DFT results

Ag2LaNi (Cmcm, orthorhombic) | r²SCAN | quadrupole coupling size (Ni): 31.5 MHz | highest NQR line (Ni): 15.8 MHz | field gradient Vzz (Ag): 3.56 ×10²¹ V/m² | field gradient's asymmetry (Ag): 0.77